DFT results

hydroxyl-covered monoclinic ZrO2(-111) with a bridging OH density of 4.5 × 10¹⁴ cm⁻², surface Zr atom (bonded to 8 O; 1.9 Å below the adsorbate-free surface's top heavy atom) beside intact adsorbed BF3, adsorbate coverage of 0.75 per nm²
functional: r²SCAN ΔSCF on r²SCAN+rVV10 geometries
remark: its lab check passed, but had no case like this; a bond of the surface opens; less sure for a transition metal in a compound
core-level Zr 3d5/2 binding-energy shift (relative to the substrate's own line): 0.26 eV
initial-state part of the Zr 3d5/2 shift (relative to the substrate's own line): 0.19 eV
final-state (screening) part of the Zr 3d5/2 shift (relative to the substrate's own line): 0.07 eV